Crystal  Space group  System  Theory  Remark  Result
Ru(0001) with 1 ML of H in fcc sites  -  C atom (in a molecule with no bond to the surface; bonded to H, 2 C and Ru; one of 8 alike) of intact adsorbed Ru(EtCp)2, 0.99 nm⁻² coverage  r²SCAN ΔSCF on r²SCAN+rVV10 geometries  its lab check passed, but had no case like this; the hole is probably overscreened in this small cell  core-level C 1s binding energy (from the Fermi level, calibrated to one measured line) 284.27 eV
argutite (GeO₂)  -  Al_Ge–Al_Ge pair, charge -1, spin 1/2, about Cs symmetry, nucleus: O with 2 Ge at 1.85 to 1.88 Å and 1 Al at 1.88 Å, 2.65 Å from the atom with the most spin, mean of 2 alike  r²SCAN on HSE06 geometries  -  quadrupole coupling eQVzz/h of ¹⁷O 5.89 MHz; net spin on the atom (in its Voronoi cell) 0.037 electrons
isolated Mg adatom at the A-type step (square microfacet) of Pt(111)  -  -  transition-state theory on r²SCAN+rVV10 with PBEsol's prefactor  this method missed its lab check on barriers; the slab's magnetism may be an artefact; the prefactor is assumed, and may be tenfold off  rate per path of descending the step by exchange (25 °C) 68 s⁻¹; rate per path of descending the step by exchange (100 °C) 9500 s⁻¹; rate per path of descending the step by exchange (250 °C) 2.7e+06 s⁻¹; rate per path of descending the step by exchange (400 °C) 6e+07 s⁻¹
gaseous Mn(C5H4I)(CO)3 (C5H4I has SMILES Ic1cc[cH-]c1)  -  from the P212121 crystal, 4 f.u. per primitive cell  rev-vdW-DF2  -  dipole moment 3.98 D; lowest harmonic wavenumber 8 cm-1; mean Mn-C bond length 2.007 Å
wurtzite BeO  P63mc  La on Be's site, charge +1, no free-carrier scattering, 1e20 defects/cm³, 300 K, relaxation-time approximation  PBEsol (partly with r²SCAN force constants) + T-matrix and Boltzmann transport  the same calculation in r2SCAN missed its lab check on dopants that give free carriers; the defect's scattering is probably a little low  phonon frequency (below which 50% of the heat is carried) 9.9 THz; phonon mean free path (below which 50% of the heat is carried) 32 nm
HfO2  Pca21  Zr on Hf's site next to a vacancy of O, charge -1, spin 1/2, on the O site with 4 Hf at a mean 2.18 Å, about C1 symmetry  r²SCAN on HSE06 geometries  the electron may be partly the host's own  net spin on all the Hf atoms 0.36 electrons; net spin on all the O atoms 0.28 electrons; net spin on all the Zr atoms 0.36 electrons
one incorporated water molecule, molecular or as an OH pair, in amorphous In-Ga-O with atomic ratio In:Ga = 3:1  -  at a site beside a void where it rests at charge 0 as two hydroxyls, with O bonded to In at 2.06 Å, In at 2.16 Å, and O bonded to In at 2.17 Å, In at 2.21 Å  HSE06  a learned potential made the glass; not checked against measurements, and a related check on crystals missed; one site in one model; includes a lasting rearrangement of the glass  energy as two hydroxyls less that as the whole molecule -0.58 eV
amorphous Al₂O₃ on cubic bixbyite In₂O₃(001)  -  Al atom (bonded to 4 O at 1.75 to 1.84 Å; 1.9 Å from the defect's centre; 0.9 Å into the amorphous Al2O3 from the interface) at an O vacancy (charge 0; 0.1 Å into the amorphous Al2O3 from the interface) in a stack  r²SCAN ΔSCF on HSE06 geometries  atoms' shifts narrowly missed their lab check; one small model of the interface; includes a wider rearrangement of the stack; the frozen core made Al's shifts 12% off in test molecules  core-level Al 2p binding-energy shift (relative to the mean line inside the amorphous Al2O3 without the defect) -0.20 eV
ring adsorbate cyclo[CH₂CH₂CH₂CH₂CH₂CH₂] on TiSi₂ (C54)(131) (Si/Ti-terminated, a < b < c)  -  -  r²SCAN+rVV10//rev-vdW-DF2  the same calculation in rev-vdW-DF2 missed its lab check  adsorption energy (negative if bound) -0.87 eV; formation energy (against CH4(g) and H2(g)) 3.47 eV
silicon (100) surface (2×1) whose dimers each carry one hydrogen atom and one OH group, with all the groups on the same side of the row  -  C atom (in a molecule with no bond to the surface; bonded to 3 H and S) of intact adsorbed MeSO3H, 0.85 nm⁻² coverage  r²SCAN on r²SCAN+rVV10 geometries  the surface is metastable, as it has a lower form; at best metastable, as a reacted form is lower  Bader charge of C (ground state) -0.19 e; Bader charge of C (with the core hole, counting its charge) -1.21 e; adsorbate's gain of Bader electrons with the core hole (which overstates the charge transfer) 0.08
the aqueous oxidation of the Si-P bond of Si(OH)3-PH2 (a cluster model of phosphorus-doped silicon) by HO2⁻  -  3 further explicit waters, etchant at 1 mol/L, multistep oxidation  PBE0-D3(BJ)/SMD//B3LYP-D4  this method missed its lab check  Gibbs energy of the reactant complex relative to the separated reactants (25 °C) -23.1 kJ/mol; Gibbs energy of the first transition state relative to the separated reactants (Si-O forms, 25 °C) 23.8 kJ/mol; Gibbs energy of the first intermediate relative to the separated reactants (adduct, 25 °C) 5.9 kJ/mol; Gibbs energy of the second transition state relative to the separated reactants (Si-P breaks, 25 °C) 21.2 kJ/mol; Gibbs energy of the second intermediate relative to the separated reactants (with the bond broken and a new group on the center, 25 °C) -16.2 kJ/mol; Gibbs energy of the third transition state relative to the separated reactants (P-O forms and O-O breaks, 25 °C) 26.4 kJ/mol
unsupported 8-cation-layer (011) slab cleaved from ferroelectric o-ZrO₂ (Pca21)  -  bulk P along [001], HF surface density of 1 per 38 Å² on each of the two faces  one-shot HSE06 on r²SCAN+rVV10 orbitals and geometries  not checked against measurements; the bare film is only metastable; it may have no barrier to the lower form; sensitive to the arrangement of H; only metastable  change in ionisation energy from the bare film (from the bulk band edge, mean of both faces) 1.73 eV